Calculated properties

When the (010) surface of PtTiO4 in Cmmm is calculated with r2SCAN+U, the surface energy is 1.52 J/m2.
When Cs4S5Sc2 in P-1, #2 is calculated with HSE06, the theoretical band gap Eg is 3.40 eV.
When BiScS3 in P21/m is calculated with r2SCAN+rVV10, the volumetric mass density is 4.77 g cm⁻³ and the cohesive energy Ec is 4.48 eV atom⁻¹.
When the AsMo2Si (10-12) surface in P-6m2, #187 is calculated with r2SCAN, the surface energy is 1.99 J/m2.
When WOF2 in I4/m is calculated with r2SCAN+U, the V/N is 15.2 Å3/atom.
When SiSF8 in P1 is calculated with r2SCAN+rVV10, the volumetric mass density is 2.61 g cm⁻³ and the cohesive energy Ec is 4.01 eV atom⁻¹.
We ran r2SCAN+rVV10 on Ag4Al3As8InK8 in Pccm, #49 and found that its V/N is 25.2 Å3/atom.
When F2Ge2O3 in C2/c, #15 is calculated with r2SCAN, the V/N is 9.9 Å3/atom.
When HfN2Sc in I41/amd, #141 is calculated with r2SCAN, the electrical resistivity at 300 K is 11.2 micro-ohm cm.
We ran r2SCAN on L12 HfPt3 in Pm-3m and found that its modulus of rigidity (G) is 119 GPa and its elastic modulus (E) is 309 GPa.
When HfIr2Sb2Zr in P-4m2, #115 is calculated with r2SCAN, the modulus of rigidity (G) is 78 GPa and the elastic modulus (E) is 201 GPa.
When Ag2As2FeMn3Ni3O24P4Pt in C2, #5 (along: 0 1 0) is calculated with r2SCAN+U, the peak tensile stress σ_max of the ideal crystal is 9.0 GPa and the elongation at peak tensile stress is 15 %.